DFT results

formula  symmetry  system  method  remark  result
quartz (silica)  P3<sub>2</sub>21, No. 154  Vac<sub>Si</sub>, charge -3, spin 1/2, about C1 symmetry, nucleus: O with 2 Si at 1.58 to 1.82 Å, part of the defect, 2.97 Å from the atom with the most spin  PBEsol on HSE06 geometries  HSE06, which gave the structure, may spread the hole too far  isotropic ¹⁷O hyperfine coupling a 0.59 MHz; axial ¹⁷O hyperfine coupling b (A∥ = a + 2b) -0.22 MHz; quadrupole coupling eQVzz/h of ¹⁷O -5.65 MHz; net spin on the atom (in its Voronoi cell) -0.001 electrons
monoclinic hafnium oxide  P2<sub>1</sub>/c, No. 14  Mo<sub>i</sub>, charge -3, spin 1/2, about C1 symmetry, nucleus: O with 3 Hf at 2.05 to 2.10 Å, 2.97 Å from the atom with the most spin  DD-PBE0 on HSE06 geometries  this charge is never the stable one  isotropic ¹⁷O hyperfine coupling a -32.9 MHz; axial ¹⁷O hyperfine coupling b (A∥ = a + 2b) -6.88 MHz; quadrupole coupling eQVzz/h of ¹⁷O 0.93 MHz; net spin on the atom (in its Voronoi cell) 0.078 electrons
HfSiO4  I41/amd  Si on Hf's site, charge -1, spin 1/2, about C1 symmetry, nucleus: O with 1 Si at 1.60 Å and 1 Hf at 2.15 Å, 2.41 Å from the atom with the most spin  PBEsol on HSE06 geometries  -  isotropic ¹⁷O hyperfine coupling a -88.6 MHz; axial ¹⁷O hyperfine coupling b (A∥ = a + 2b) -7.99 MHz; quadrupole coupling eQVzz/h of ¹⁷O 2.54 MHz; net spin on the atom (in its Voronoi cell) 0.068 electrons
wurtzite ZnO  P63mc  Cu on Zn's site, charge +1, spin 1, about C1 symmetry, nucleus: O with 1 Cu at 1.89 Å and 3 Zn at 2.03 to 2.04 Å, 1.89 Å from the atom with the most spin, mean of 2 alike  DD-PBE0 on HSE06 geometries  -  isotropic ¹⁷O hyperfine coupling a -23.3 MHz; axial ¹⁷O hyperfine coupling b (A∥ = a + 2b) -19.8 MHz; quadrupole coupling eQVzz/h of ¹⁷O -5.10 MHz; net spin on the atom (in its Voronoi cell) 0.263 electrons
sinoite (disilicon dinitride oxide)  -  B<sub>Si</sub>, charge 0, spin 1/2, about C1 symmetry, nucleus: O with 1 B at 1.45 Å and 1 Si at 1.62 Å, 2.45 Å from the atom with the most spin  hybrid DFT (HSE06)  -  isotropic ¹⁷O hyperfine coupling a -18.1 MHz; axial ¹⁷O hyperfine coupling b (A∥ = a + 2b) -7.51 MHz; quadrupole coupling eQVzz/h of ¹⁷O -6.48 MHz; field-gradient asymmetry η 0.30; net spin on the atom (in its Voronoi cell) 0.042 electrons; net s spin on the atom (in its PAW sphere) 0.003 electrons
sapphire (alumina)  -  O<sub>i</sub>-O<sub>i</sub>, charge +1, spin 1/2, about C1 symmetry, nucleus: O with 1 O at 1.39 Å and 2 Al at 1.79 to 1.84 Å, part of the defect, 3.36 Å from the atom with the most spin  PBEsol on HSE06 geometries  -  isotropic ¹⁷O hyperfine coupling a -0.92 MHz; axial ¹⁷O hyperfine coupling b (A∥ = a + 2b) -5.24 MHz; quadrupole coupling eQVzz/h of ¹⁷O -17.9 MHz; net spin on the atom (in its Voronoi cell) 0.024 electrons
IGZO (InGaZnO<sub>4</sub>)  P2/m, No. 10  Hf<sub>In</sub>-O<sub>i</sub>, Ga and Zn ordered in rows, charge +2, spin 1/2, on the In site with 6 O at a mean 2.19 Å, about Cs symmetry, nucleus: O with 1 O at 1.32 Å and 2 In at 2.26 to 2.27 Å, part of the defect, 1.32 Å from the atom with the most spin  hybrid DFT (HSE06)  -  isotropic ¹⁷O hyperfine coupling a -31.9 MHz; axial ¹⁷O hyperfine coupling b (A∥ = a + 2b) -70.2 MHz; quadrupole coupling eQVzz/h of ¹⁷O 15.4 MHz; field-gradient asymmetry η 0.85; net spin on the atom (in its Voronoi cell) 0.385 electrons; net s spin on the atom (in its PAW sphere) 0.006 electrons
HfZrO4  Pc  F on O's site next to a vacancy of O, polar orthorhombic phase, Hf and Zr in alternate (001) planes, charge 0, spin 1/2, on the O site with 2 Hf and 1 Zr at a mean 2.11 Å and the O site with 2 Hf and 2 Zr at a mean 2.19 Å, about C1 symmetry, nucleus: O with 2 Hf at 2.03 to 2.17 Å and 1 Zr at 2.09 Å, 3.58 Å from the atom with the most spin  DD-PBE0 on HSE06 geometries  -  isotropic ¹⁷O hyperfine coupling a -16.6 MHz; axial ¹⁷O hyperfine coupling b (A∥ = a + 2b) -3.58 MHz; quadrupole coupling eQVzz/h of ¹⁷O 1.82 MHz; net spin on the atom (in its Voronoi cell) 0.053 electrons
rutile germanium dioxide  P4<sub>2</sub>/mnm, No. 136  Vac<sub>O</sub>, charge +1, spin 1/2, about C2v symmetry, nucleus: O with 3 Ge at 1.86 to 1.95 Å, 1.86 Å from the atom with the most spin  DD-PBE0 on HSE06 geometries  this charge is never the stable one  isotropic ¹⁷O hyperfine coupling a -146 MHz; axial ¹⁷O hyperfine coupling b (A∥ = a + 2b) -14.6 MHz; quadrupole coupling eQVzz/h of ¹⁷O 9.08 MHz; net spin on the atom (in its Voronoi cell) 0.098 electrons
monoclinic ZrO2  P21/c  Sb on Zr's site, charge 0, spin 1/2, about C1 symmetry, nucleus: O with 1 Sb at 2.01 Å and 2 Zr at 2.07 to 2.17 Å, 2.01 Å from the atom with the most spin  r²SCAN on HSE06 geometries  this charge is never the stable one; in a test radical the isotropic part was over 25% off the all-electron value  isotropic ¹⁷O hyperfine coupling a -46.6 MHz; axial ¹⁷O hyperfine coupling b (A∥ = a + 2b) -12.1 MHz
beta-gallium oxide  C2/m, No. 12  Mg<sub>Ga</sub>, charge 0, spin 1/2, on the Ga site with 6 O at a mean 2.00 Å, about C1 symmetry, nucleus: O with 2 Ga at 1.92 to 2.09 Å and 1 Mg at 2.15 Å, with the most spin  hybrid DFT (HSE06)  -  isotropic ¹⁷O hyperfine coupling a -52.1 MHz; axial ¹⁷O hyperfine coupling b (A∥ = a + 2b) -129 MHz; quadrupole coupling eQVzz/h of ¹⁷O -14.0 MHz; field-gradient asymmetry η 0.41; net spin on the atom (in its Voronoi cell) 0.876 electrons; net s spin on the atom (in its PAW sphere) 0.013 electrons